r²SCAN+U gives Ni2NbO5 [P-1] an E_f of -1.81 eV/atom. r2SCAN predicts that the ScSbO4(110) surface [P2/c] has a surface energy of 1.50 J m⁻². r²SCAN+rVV10 predicts that bismuth sulfide (Bi3S5) [P2_1/m] has a mean atomic volume of 24.5 Å^3/atom. r2SCAN gives barium strontium molybdenum selenide (BaSr2MoSe6) [I4/mcm] (remark: the magnetic order is undecided) a magnetic moment per atom of 0.00 Bohr magnetons per atom. r2SCAN predicts that chromium gallium germanide (CrGaGe) [P4/nmm] has a site magnetic moment (max.) of 2.62 μB, a volume magnetization μ0M of 0.64 T, an abs((N_↑ − N_↓)/(N_↑ + N_↓)) at EF of 22 % and an energy advantage of parallel spin alignment over the best alternative arrangement of 13 meV per magnetic atom. r²SCANh predicts that barium magnesium sulfide (BaMgS2) [Fdd2] has a calculated Eg of 3.90 eV. r²SCAN+U gives SrCaCrTiO6 [Pc] a bulk modulus of 186 GPa. r2SCAN gives the (112) surface of NaBaPoBr [P4/nmm] a surface energy of 0.35 J m⁻². r²SCAN+rVV10 predicts that MoNi2ZnP3 [Pm] has a magnetic moment per atom of 0.00 Bohr magnetons per atom. r2SCAN gives scandium zirconium nitride (Sc4ZrN2) [C2/m] a mean atomic volume of 16.8 Å^3/atom. r2SCAN predicts that MnCo2Ga8 [Cmmm] has a bulk modulus of 91 GPa. r2SCAN predicts that the (001) facet of molybdenum iron aluminum silicide (MoFe3Al6Si2) [P4/mmm] has a surface energy of 1.63 J m⁻².